(101)-oriented alpha-cristobalite SiO₂ with 4.9 Q3 Si-OH surface sites per nm², band of the bend of OH bonded to Si (mixed with the Si-O stretch of OH bonded to Si; motion of the slab's own bonds; the lower in wavenumber of 2 such; 3 modes per cell) at the reacting site after the step Zn-O-H* + HfCl4 → Zn-O-HfCl3* + HCl (earlier: ZnMe2 binds at O-H and loses Me as CH4, then H2O replaces the grafted group's Me with OH, releasing CH4), 1.6 nm² supercell | r²SCAN+rVV10 (remark: such values missed their lab check in r2SCAN+rVV10; the product may have lower forms) | harmonic wavenumber (intensity-weighted mean) 905 cm-1
an extra O atom in amorphous TiB2, mean over cells, most stable site half filled in equilibrium with ideal triplet O2 gas | DFT-r2SCAN (remark: not checked against measurements; the glass itself settled at a site, which makes this unsure; a most stable site has a host atom moved to another place, and a lower one may have been missed; a learned potential made the glass) | log10 of the gas pressure in bar (25 °C) -122.4 | log10 of the gas pressure in bar (100 °C) -95.9 | log10 of the gas pressure in bar (400 °C) -48.9
clean Cu(111) surface, Cl atom (bonded to 3 Cu of the surface; one of 2 alike) of the adsorbed product of the step SiH2Cl* → SiH2* + Cl* (earlier: SiH2Cl2 dissociates at its bond to Cl), areal coverage of 1.14 per square nanometer | RPBE ΔSCF on r²SCAN+rVV10 geometries (remark: not checked against measurements; the product may have lower forms) | core-level Cl 2p3/2 binding-energy shift (relative to Cl bonded to Si in gaseous SiH2Cl2, after adding the adsorbate-free surface's work function) -3.47 eV
α-Al₂O₃ (R3̄c, no. 167), Nᵢ, q = +3 | DFT-r2SCAN | on-site force constant of N (softest direction) 25.2 eV/Å² | on-site force constant of N (intermediate direction) 25.2 eV/Å² | on-site force constant of N (stiffest direction) 41.5 eV/Å²
elementary step CO₂* → CO* + O* on CO-precovered Ir(211) (9.1 CO/nm²), 1.09 nm² surface supercell | harmonic transition-state theory on rev-vdW-DF2 (remark: this method missed its lab check on clean surfaces' barriers) | log10 of the forward rate constant in s⁻¹ (200 °C) -0.1 | log10 of the forward rate constant in s⁻¹ (300 °C) 1.8 | log10 of the forward rate constant in s⁻¹ (400 °C) 3.1 | log10 of the backward rate constant in s⁻¹ (300 °C, per site at unit coverages) 6.3 | log10 of the reaction probability per collision from the gas (300 °C, if the layer doesn't block it) -11.3
HCOO on PF₃-precovered Ru(0001) (2.9 PF₃/nm²), 1.02 nm² surface supercell | r²SCAN+rVV10//rev-vdW-DF2 (remark: the same calculation in rev-vdW-DF2 missed its lab check on clean surfaces) | formation energy (against H2O(g), CH4(g) and H2(g)) 0.66 eV | change in adsorption energy from the clean surface (positive if weaker) -0.07 eV
wurtzite ZnO (P6₃mc, no. 186), nearest-neighbor V_Zn–Ag_Zn pair, lowest-energy structure taken separately for each charge | DD-r²SCAN (remark: not checked against measurements) | relaxation volume (charge -1, Fermi level at the valence band top) 1.2 Å³ | relaxation volume (charge -1, Fermi level at the conduction band bottom) -1.3 Å³ | slope of the formation energy with tensile biaxial strain in the (001) plane (charge -1, Fermi level at the valence band top) -19 meV/% | slope of the formation energy with tensile strain under uniaxial stress along [100] (charge -1, Fermi level at the valence band top, minimum over orientations) -34 meV/% | slope of the formation energy with tensile strain under uniaxial stress along [100] (charge -1, Fermi level at the valence band top, maximum over orientations) 9 meV/%
gaseous YBr3, name: yttrium tribromide | G0W0@ωB97X-D3(BJ)//ωB97X-D3(BJ) (remark: not checked against measurements) | binding energy of occupied level 1 (counted from the highest, with levels of like energy grouped) 10.7 eV | binding energy of occupied level 2 (counted from the highest, with levels of like energy grouped) 11.1 eV | binding energy of occupied level 3 (counted from the highest, with levels of like energy grouped) 11.7 eV | binding energy of occupied level 4 (counted from the highest, with levels of like energy grouped) 12.3 eV | binding energy of occupied level 5 (counted from the highest, with levels of like energy grouped) 23.3 eV | binding energy of occupied level 6 (counted from the highest, with levels of like energy grouped) 34.2 eV
aqueous-phase reaction of OH⁻ with Si(SiH₃)₃-SiH₃ (Si cluster model) that breaks the Si-Si bond, 3 added explicit waters, c(etchant) = 1 mol/L, along the associative path | ωB97M-V/SMD//B3LYP-D4 (remark: this method missed its lab check) | electronic energy of the reactant complex relative to the separated reactants -21.0 kJ/mol | electronic energy of the first transition state relative to the separated reactants (Si-O forms) -18.4 kJ/mol | electronic energy of the first intermediate relative to the separated reactants (adduct) -28.2 kJ/mol | electronic energy of the second intermediate relative to the separated reactants (with the bond broken and a new group on the center) -29.2 kJ/mol | electronic energy of the third transition state relative to the separated reactants (H transfer) 6.3 kJ/mol | electronic energy of the product complex relative to the separated reactants -100.5 kJ/mol
a-Ga-Zn-O (cation ratio Ga:Zn = 1:2), O atom (neighbours Ga at 1.77 Å (which has 3 O), Zn at 1.98 Å (4 O), Zn at 2.04 Å (4 O); 3.35 Å from the defect) at an O vacancy (charge +2; the missing O was bonded to 1 Ga and 2 Zn; nearest metals Zn at 1.7 Å, Ga at 2.6 Å, Zn at 3.1 Å, Zn at 3.2 Å and Ga at 3.3 Å) | DFT-r2SCAN (remark: not checked against measurements; a learned potential made the glass; without the cell's charged background, about 0.2 eV higher per unit of positive charge; with the core hole its sign may differ) | initial-state O 1s binding-energy shift (relative to its element's mean in the defect-free film) 0.53 eV | initial-state O 1s binding-energy shift (relative to the same atom without the defect) 0.67 eV
bimolecular gas-phase abstraction step GeH₃ + TiI₄ → GeH₃I + TiI₃ | ωB97X-D3(BJ) | Ti-I distance (reacting bond in the first reactant) 2.49 Å | Ti-I Mayer bond order (reacting bond in the first reactant) 1.33 | Hirshfeld charge on the Ti in the first reactant 0.17 e
interstitial H at the interface between SiO₂ and Si₀.₅Ge₀.₅(001) strained to the Si lattice, depth of 0.6 Å in amorphous SiO₂ from interface 1, 1 Si neighbor(s) in charge state +1, 1 Si neighbor(s) in charge state -1 | DFT-r2SCAN (remark: one site in one model; includes a wider rearrangement of the stack; its rebonding leaves an atom further out short of a bond; the same calculation in HSE06 missed its lab check) | transition level above valence band of Si0.5Ge0.5 (+1/0) 0.15 eV
H-transfer step from adsorbed BHF₂ to the Pt(111) surface, BHF₂* → BF₂* + H* | optB88-vdW//rev-vdW-DF2 (remark: the same calculation in rev-vdW-DF2 missed its lab check; no saddle was found on the path; the top lies below the separated reactants or products) | energy of the proposed path's top above the adsorbed reactant -0.06 eV | energy of the proposed path's top relative to the gas-phase reactant -0.20 eV
a-InGaZnO (In:Ga:Zn = 1:3:2), O atom (bonded to 2 Ga and 1 Zn; 3.55 Å from the defect) at interstitial H (charge +1; as a hydroxyl; nearest metals Ga at 2.4 Å, Zn at 2.6 Å, Ga at 2.7 Å, Ga at 2.9 Å and Zn at 3.0 Å) | HSE06 on r²SCAN geometries (remark: such values missed their lab check; a learned potential made the glass) | quadrupole coupling C_Q of ¹⁷O 5.83 MHz
(001)-oriented polar orthorhombic ZrO₂ (space group Pca2_1) between short-circuited (110)-oriented molybdenum electrodes, 8 cation planes thick, bcc Mo strained to fit the film, abrupt single-domain model, polarization counted from cubic fluorite, with 1/2 O added and 1/2 H added for each outermost cation at its top interface, polarized toward the top interface | r²SCAN+rVV10 (remark: not checked against measurements; includes any change in the interface's reconstruction) | energy change from the stoichiometric interface (relative to O2 and H2 at 0 K, uncorrected) -4.84 eV per OH added
β-Si3N4(0001) with 6.0 OH and 6.0 NH per nm², band of the O-H stretch of hydrogen-bonded OH bonded to Si (3 modes per cell) at the reacting site before the step O-H* + HfCl4 → O-HfCl3* + HCl, 1.5 nm² cell | r²SCAN+rVV10 (remark: such values missed their lab check in r2SCAN+rVV10) | harmonic wavenumber (intensity-weighted mean) 3607 cm-1 | harmonic wavenumber with D in place of H 2624 cm-1
an O vacancy in amorphous In-Ga oxide (In:Ga = 1:2), 32 sampled sites that can trap electrons, Fermi level at the conduction band minimum | DD-PBE0 (remark: a learned potential made the glass; not checked against measurements) | share of sites whose stable charge is +2 22 %
gaseous CH2F, name: fluoromethyl radical | binary-encounter-Bethe (BEB) theory on G0W0 levels//ωB97X-D3(BJ) (remark: not checked against measurements) | electron energy at the peak of the ionization cross section 94 eV
Ti₂N (P4₂/mnm, no. 136), In_Ti | PBEsol on r²SCAN geometries (remark: not checked against measurements) | solution energy (against bulk In and bulk Ti) 3.93 eV
monoclinic HfO2 (P21/c), Ba on Hf's site next to N on O's site, in its lowest form at each charge | DFT-HSE06 (remark: not checked against measurements) | relaxation volume (charge +2, Fermi level at the valence band top) 15.2 Å³ | relaxation volume (charge +2, Fermi level at the conduction band bottom) 15.3 Å³
first transition state in the aqueous cleavage of the Si-N bond of Si(NH2)2(OH)-NH2 (a cluster model of silicon nitride) by two HF, 3 further explicit waters, etchant at 1 mol/L, its parts already together, associative path; at this point: Si-F forms | ωB97M-V/SMD//B3LYP-D4 | Si-N Wiberg bond order (bond to the leaving group) 0.55 | intrinsic atomic orbital charge on the central Si 1.82 e | intrinsic atomic orbital charge on the leaving N -0.79 e | Si-F Wiberg bond order (forming bond) 0.10
gaseous Ir(iPr-amd)(C2H4)⁻, doublet, anion of: (N,N'-diisopropylacetamidinato)(ethylene)iridium | ωB97X-D3(BJ) | Hirshfeld charge on the Ir atom 0.00 e | Hirshfeld charge on the N,N'-diisopropylacetamidinato ligand -0.48 e | Hirshfeld charge on the ethylene ligand -0.52 e | Hirshfeld spin population on the Ir atom 0.95 | Hirshfeld spin population on the N,N'-diisopropylacetamidinato ligand 0.05 | Hirshfeld spin population on the ethylene ligand 0.00
hydroxylated m-ZrO₂(001) at a bridging OH coverage of 7.5 nm⁻², C atom (in C7H11HfN; bonded to H, 2 C and Hf; one of 5 alike) of the adsorbed product of the step O-H* + O-Hf(C5H5)(NMe2)2* → (O)2Hf(C5H5)(NMe2)* + HNMe2 (earlier: HfCp(NMe2)3 binds at O-H and loses NMe2 as HNMe2), areal coverage of 0.93 per square nanometer | PBEsol ΔSCF on r²SCAN+rVV10 geometries (remark: its lab check passed, but had no case like this; the product may have lower forms) | core-level C 1s binding energy (from the vacuum level of the adsorbate-free surface, calibrated to one measured line) 289.70 eV
the reaction MoCp2Cl2* → MoCpCl2* + (Cp)* on Mo(110) precovered with 11.4 H per nm², 1.75 nm² cell | harmonic transition-state theory on r²SCAN+rVV10//rev-vdW-DF2 (remark: the same calculation in rev-vdW-DF2 missed its lab check on clean surfaces' barriers; an adsorbed state may be short-lived; DFT didn't follow the whole path; may be too fast, as any rise to the separated fragments isn't counted) | log10 of the forward rate constant in s⁻¹ (200 °C) -2.0 | log10 of the forward rate constant in s⁻¹ (300 °C) 0.5 | log10 of the forward rate constant in s⁻¹ (400 °C) 2.3
unpassivated, adsorbate-free Si(001) surface, 2×1, reaction GeH3C4H9(g) → GeH2C4H9* + H* (dissociative adsorption) at facing atoms of two dimer rows (bare Si and bare Si), surface cell area 2.36 nm² | r²SCAN+rVV10 (remark: this method missed its lab check on barriers; no saddle was found; the barrier from the intact adsorbed state is unknown) | activation barrier (from the start of the path) 0.00 eV
Ru(Me-amd)2(CO)2 adsorbed on Al-terminated RuAl(100) precovered with 1.9 CH3CH(CH2)CH3 per nm², 1.61 nm² cell, Me-amd: N,N'-dimethylacetamidinate | rev-vdW-DF2 | longest C-C bond length within the adsorbate 1.51 Å | longest Ru-C bond length within the adsorbate 1.99 Å | longest C-O bond length within the adsorbate 1.28 Å
rearranged bare-surface C54-TiSi₂(001) with 5.1 O atoms per nm² adsorbed, reaction 1/2 O2(g) → O(surface), surface unit cell of 1.57 nm² | rev-vdW-DF2//r²SCAN+rVV10 (remark: not checked against measurements; a rebuilt layer, which a real surface needn't reach) | mean reaction energy (from zero up to this coverage) -4.06 eV | mean reaction energy (from 3.8 per nm² up to this coverage) -4.01 eV
fluorinated anatase TiO2(101), with 5.2 terminal F and 5.2 bridging F per nm², after adsorbing 5.2 HF per nm², 1.16 nm² cell | r²SCAN+rVV10 (remark: a rebuilt layer, which a real surface needn't reach; from a provisional projection) | mean F-Ti ICOHP (added F bonded to 1 Ti) -6.70 eV | mean F-Ti bond order ICOBI (added F bonded to 1 Ti) 1.02
C–H bond cleavage of C5H6* to C5H5* and H* over Al-terminated Ni₂Al₃(101̄1) | r²SCAN+rVV10//rev-vdW-DF2 (remark: not checked against measurements) | reaction energy (each species adsorbed separately) -0.09 eV
interstitial iridium impurity in amorphous hydrogenated silicon-rich nitride (SiN:H, 13% H), charge: 0, configurational average over supercells | DFT-r2SCAN (remark: not checked against measurements; the glass is a bond-switching model; a lower path may be missing) | barrier to migrate 10 Å from its lowest site 4.24 eV
MoO2Cl2 adsorbed on GaN(0001), with H on three in four of the top Ga atoms, coverage 0.95 per nm², reacted: MoO2HCl2 (with H from the surface, on Ga and H) | rev-vdW-DF2//r²SCAN+rVV10 (remark: not checked against measurements; the slab has an unscreened polarization field; other products may be lower) | reactive adsorption energy from the gas (negative if exothermic) -1.32 eV
bare TiN(100), Cl atom (bonded to Ti of the surface; one of 2 alike) of reacted WCl6 (split into Cl4W (on N and Ti) and 2 × Cl (on Ti)), coverage 0.86 per nm² | r²SCAN+rVV10 (remark: other products may be lower) | bond length Cl-Ti (to the surface) 2.30 Å | height above the adsorbate-free surface's top heavy atom 2.4 Å